{"compound": "bare Cu(111) versus AlN(0001), with NH2 on three in four of the top Al atoms and NH3 on the rest", "system": "initial uptake of (cyclopentadienyl)trimethoxohafnium with no inhibitor, p_precursor = 10 Pa", "method": "transition-state theory on r²SCAN+rVV10 (no better than guessing on published processes)", "remark": "this method missed its lab check on sticking probabilities; first steps on ideal surfaces, not a film's selectivity; this approach missed its lab check on selectivity; uptake on AlN may be too low", "orders of magnitude by which uptake on Cu(111) is faster than on AlN at 150 °C": 14.1}
{"compound": "amorphous HfO2 with 6.7 × 10¹⁴ F atoms/cm²", "system": "tricarbonyl(trimethylenemethane)ruthenium adsorbed on a full inhibitor layer of butanethiol (bound by BuSH + F* → C4H9S* + HF; 4.2 per nm²), less one molecule per cell,, 1.19 nm² supercell", "method": "optB88-vdW//r²SCAN+rVV10", "remark": "not checked against measurements; one patch of a glass that a learned potential made; the slab has a lower form", "ΔE_ads for the molecularly adsorbed state (negative = stable) [eV]": -0.95}
{"compound": "amorphous Al2O3 with 7.2 OH/nm²", "system": "reaction [C6H6N]* + WOCl4 → Cl* + [C6H6N]WOCl3 at a full inhibitor layer of aniline (bound by aniline + OH* → C6H6N* + H2O; 4.5 per nm²), less one molecule per cell,, A = 1.11 nm², P = 10 Pa", "method": "transition-state theory on optB88-vdW//r²SCAN+rVV10", "remark": "not checked against measurements; from a constrained structure, not a true saddle; one patch of a glass that a learned potential made; the slab has a lower form; with estimated vibrations", "log10(net TOF / s⁻¹) at 250 °C, without competing reactions": -1.9, "log10(net TOF / s⁻¹) at 400 °C, without competing reactions": -1.6, "log10(net TOF / s⁻¹) at 550 °C, without competing reactions": -1.4}
{"compound": "bare Cu(111)", "system": "reaction HfCp(OMe)3 → Hf(C5H5)(OMe)2* + OMe* (HfCp(OMe)3 = (cyclopentadienyl)trimethoxohafnium) at a full inhibitor layer of butanethiol (bound by BuSH → C4H9S* + ½ H2; 6.1 per nm²), 1.48 nm² cell, gas at 10 Pa", "method": "transition-state theory on rev-vdW-DF2//r²SCAN+rVV10", "remark": "not checked against measurements; a surface atom is drawn up, over an unknown barrier; from a constrained structure, not a true saddle; the final products' energy is unknown; with estimated vibrations", "log10(net TOF / s⁻¹) at 150 °C, without competing reactions": -47.8, "log10(net TOF / s⁻¹) at 250 °C, without competing reactions": -39.4, "log10(net TOF / s⁻¹) at 350 °C, without competing reactions": -33.7}
{"compound": "amorphous SiO2 with 4.1 OH/nm²", "system": "reaction [C7H5O2]* + Ru(tmm)(CO)3 → [C7H5O2]Ru(tmm)(CO)2* + CO (Ru(tmm)(CO)3 = tricarbonyl(trimethylenemethane)ruthenium) at a full inhibitor layer of benzoic acid (bound by PhCOOH + OH* → C7H5O2* + H2O; 3.4 per nm²), less one molecule per cell,, A = 1.45 nm², P = 10 Pa", "method": "transition-state theory on r²SCAN+rVV10", "remark": "not checked against measurements; an unconfirmed saddle; one patch of a glass that a learned potential made; the slab has a lower form; with estimated vibrations", "Arrhenius activation energy referenced to the adsorbed state at 250 °C [eV]": 1.79, "log10 of the forward prefactor in s⁻¹ at 250 °C, with the adsorbed state as the initial state": 14.1, "log10 k_fwd (k_fwd in s⁻¹, adsorbed reactant) at 250 °C": -3.1, "log10(k_rev/s⁻¹) at 250 °C": 8.7, "base-10 logarithm of the reactive sticking coefficient, 250 °C": -13.9}
{"compound": "clean tungsten (110) surface", "system": "H2O adsorbed on a full inhibitor layer of butylamine (bound by BuNH2 → C4H10N* + ½ H2; 6.1 per nm²), A = 1.48 nm², P = 10 Pa", "method": "transition-state theory on r²SCAN+rVV10", "remark": "this method missed its lab check on layers' densities and losses", "lg θeq for molecular adsorption at 250 °C, with no reactions considered": -7.9}
{"compound": "hydroxyl-covered hexagonal La2O3(0001) (OH coverage 10.0 nm⁻²)", "system": "bis(ethylcyclopentadienyl)ruthenium adsorbed, A = 1.20 nm², P = 10 Pa", "method": "transition-state theory on rev-vdW-DF2//r²SCAN+rVV10", "remark": "not checked against measurements; the slab has a lower form; the surface has many forms, and lower ones may exist", "lg θeq for molecular adsorption at 250 °C, with no reactions considered": -6.8}
{"compound": "bare WC(0001), ending in W", "system": "bis(ethylcyclopentadienyl)ruthenium adsorbed on a full inhibitor layer of (dimethylamino)trimethylsilane (bound by SiMe3(NMe2) → SiC4H12N* + CH3*; 1.1 per nm²), 0.88 nm² cell", "method": "rev-vdW-DF2//r²SCAN+rVV10", "remark": "not checked against measurements; crowded by its periodic images", "ΔE_ads for the molecularly adsorbed state (negative = stable) [eV]": -0.86}
{"compound": "clean ruthenium (0001) surface", "system": "reaction C4H7O2* + H2 → nPrCOOH + H* at a full inhibitor layer of butanoic acid (bound by nPrCOOH → C4H7O2* + ½ H2; 6.3 per nm²), 1.57 nm² supercell", "method": "rev-vdW-DF2//r²SCAN+rVV10", "remark": "r2SCAN+rVV10 missed its lab check on layers' densities and losses", "surface reaction barrier starting from the adsorbed state [eV]": 0.91, "ETS relative to the separated reactants [eV]": 0.55, "reaction energy to the adsorbed products, relative to the separated reactants [eV]": 0.28, "E(separated products) − E(separated reactants) [eV]": 1.30, "net reaction energy with reactants and products at infinite separation and the surface annealed [eV]": 1.11, "energy cost of desorbing the volatile by-product [eV]": 1.02}
{"compound": "Cu2O(100) terminated by 5.6 bridging OH per nm² (native Cu oxide model) with the chemisorbed product of MoF6 at O-H*, namely O-MoF5*, after HF is eliminated", "system": "reaction MoF5* + H2 → MoHF4* + HF, A = 1.43 nm², P = 10 Pa", "method": "transition-state theory on HSE06-D3(BJ)//r²SCAN+rVV10", "remark": "not checked against measurements; its electronic state is in doubt; other bonds change too; the precursor's own reaction is doubtful", "activation energy from the local Arrhenius slope for gaseous product desorption at 250 °C [eV]": 0.44, "decadic logarithm of the rate constant for release of the gaseous product from the surface in s⁻¹ at 250 °C": 11.3}
{"compound": "pristine (100) surface of TiN", "system": "(ethylcyclopentadienyl)(pyrrolyl)ruthenium adsorbed on a full inhibitor layer of aniline (bound by aniline → C6H6N* + ½ H2; 4.5 per nm²), less one molecule per cell,, A = 1.78 nm², P = 10 Pa", "method": "transition-state theory on rev-vdW-DF2//r²SCAN+rVV10", "remark": "not checked against measurements; with estimated vibrations", "lg θeq for molecular adsorption at 250 °C, with no reactions considered": -9.8}
{"compound": "Si0.5Ge0.5(100)-(2×1), with one H on each dimer atom", "system": "reaction Ge-H* + MoF6 → Ge-F* + MoHF5, 1.22 nm² cell", "method": "HSE06-D3(BJ)//r²SCAN+rVV10", "remark": "r2SCAN+rVV10 missed its lab check on barriers; a higher saddle may lie on the way; one random arrangement of the alloy; the path was followed in a higher electronic state", "ETS relative to the separated reactants [eV]": 0.35}